Computed values

crystal & space group & theory & remark & highest zone-center phonon frequency [cm⁻¹] \\
\hline
MnFeB8 & C2/m & PET-OMat-S (machine-learned potential) & without LO-TO splitting & 952 \\
PtTe2 & P-3m1 & r2SCAN+D3(BJ) & without LO-TO splitting & 171 \\
orthorhombic Zr2CSi & Pmc21 & PET-OMAD-S (machine-learned potential) & without LO-TO splitting & 456 \\
trigonal In2GaAs2Sb & P-3m1 & GGA-PBE & without LO-TO splitting & 136 \\